DFT results

Q: What does r2SCAN meta-GGA give for Ta₂MgO₄ in Pnnm?
A: The rigidity modulus is 131 GPa and the Young modulus is 320 GPa.

Task: estimate the r2SCAN meta-GGA result for Ga₂NiCa in Cmcm.
Answer: rigidity modulus 40 GPa and Young modulus 100 GPa

Q: What does r2SCAN meta-GGA give for Ir₂Ni₃ in I4/mmm?
A: The rigidity modulus is 127 GPa and the Young modulus is 329 GPa.

Task: estimate the r2SCAN meta-GGA result for Ga₂BiS₄ in P4/nnc.
Answer: rigidity modulus 20 GPa and Young modulus 47 GPa

Task: estimate the r2SCAN meta-GGA result for PtBiAgS₂ in Cmc2₁.
Answer: rigidity modulus 18 GPa and Young modulus 51 GPa

Q: What does r²SCAN+U give for LiTi2O4 in P2/m?
A: The rigidity modulus is 55 GPa and the Young modulus is 137 GPa.

Task: estimate the r2SCAN meta-GGA result for Ti₃Hf₂Si₄ in P2₁/c.
Answer: rigidity modulus 110 GPa and Young modulus 268 GPa

Q: What does GGA-PBEsol give for Sc₂SiTe in R-3m?
A: The rigidity modulus is 41 GPa and the Young modulus is 103 GPa.

Task: estimate the r²SCAN+rVV10 result for NiCoSb₆ in C2/m.
Answer: rigidity modulus 52 GPa and Young modulus 130 GPa

Task: estimate the r2SCAN meta-GGA result for PtIrLa₃ in R3.
Answer: rigidity modulus 10 GPa and Young modulus 28 GPa

Task: estimate the r²SCAN+rVV10 result for Sc₅CN₄ in I4/m.
Answer: rigidity modulus 141 GPa and Young modulus 345 GPa

Task: estimate the r2SCAN meta-GGA result for IrRh₂₄Co₂₃As₂₄ in Pm.
Answer: rigidity modulus 60 GPa and Young modulus 164 GPa

Q: What does r²SCAN+rVV10 give for NiB₁₂S₁₁O₅₄ in P1?
A: The rigidity modulus is 38 GPa and the Young modulus is 87 GPa.

Q: What does GGA-PBEsol give for HoIn in Pm-3m?
A: The rigidity modulus is 23 GPa and the Young modulus is 62 GPa.

Task: estimate the r2SCAN meta-GGA result for Rh₂Y₃Si₃ in Cmcm.
Answer: rigidity modulus 69 GPa and Young modulus 172 GPa

Q: What does r2SCAN meta-GGA give for LiRu2O6 in P42/mnm?
A: The rigidity modulus is 59 GPa and the Young modulus is 158 GPa.